Simulation summary

CoPtGeSi(100) [P2₁, monoclinic], 9.6-Å-thick slab
functional: MS2
remark: doubtful: it includes the strain energy of another functional's geometry
surface formation energy: 1.0 J/m2

titanium tin sulfide TiSn₂S₆ [C2/m, monoclinic], Al_{Sn}, 1 in every 6 substituted
functional: DFT-PBEsol
remark: doubtful: it includes the strain energy of another functional's geometry
energy of substitution: -0.9 eV

Pt-Ag-Cu-Al compound Pt₂AgCu₄Al₃ [Cm, monoclinic]
functional: EAM (force field)
remark: doubtful: it relaxed to a cell whose proportions differ from the given one's by over 8%; without LO-TO splitting
highest Γ-point phonon frequency: 296 1/cm

scandium indium nitride Sc₃InN₄ [Pm-3m, cubic]
functional: DFT-PBE
density: 5.332 g/cm³
mean distance to the closest neighbouring atom: 2.283 angstrom
lattice parameter a: 4.566 angstrom
mean separation ⟨d⟩ between scandium and its 6 closest neighbors: 2.283 angstrom
mean separation ⟨d⟩ between indium and its 6 closest neighbors: 2.283 angstrom